Simulation summary

With r²SCAN+rVV10, we obtain for AgSr2Te3 (space group Cmcm) a color coordinate L* of 43, a CIELAB a* (+ red, − green) of -2, a CIE 1976 b* coordinate of -15 and a CIELAB chroma C* of 15.

Calculations on La3As2Te (space group Immm) with r²SCAN+rVV10 yield a N(EF) with SOC of 0.33 per eV per atom.

Calculations on C7H9NOS (space group P21/c) with r²SCAN+rVV10 yield a ΔEf of -0.14 eV per atom.

With r²SCAN, we obtain for Ag2ScSi2 (space group I4/mmm) an orbital-resolved DOS at EF for Sc 3d (eV⁻¹ per Sc atom) of 0.61, an orbital-resolved DOS at EF for Ag 4d (eV⁻¹ per Ag atom) of 0.041 and an orbital-resolved DOS at EF for Si 3p (eV⁻¹ per Si atom) of 0.18.